Computed values

formula; case; theory; remark; ¹¹⁵In quadrupolar coupling constant C_Q [MHz]
amorphous In-Ga-Zn oxide (In:Ga:Zn = 4:1:1); "In atom (bonded to 4 O; 3.53 Å from the defect) at an O vacancy (charge 0; the missing O was bonded to 3 In; nearest metals In at 1.5 Å, In at 1.9 Å, In at 2.9 Å, In at 3.5 Å and In at 3.7 Å)"; HSE06 on r²SCAN geometries; "such values missed their lab check, which had only other elements; a learned potential made the glass; the structure isn't a minimum in HSE06"; -254